Simulation summary

InGaZnO4 in the amorphous phase, Zn atom (bonded to 4 O; to 5 O without the defect; 2.86 Å from the defect) at interstitial H (charge -1; as H on metal; nearest metals Ga at 1.6 Å, Zn at 1.8 Å, Zn at 2.9 Å, Ga at 3.1 Å and Zn at 3.5 Å) by LAK on r2SCAN geometries (remark: such values missed their lab check; a learned potential made the glass; usually not the lowest form at this charge; includes a lasting rearrangement of the glass) -> quadrupole coupling C_Q of ⁶⁷Zn -16.2 MHz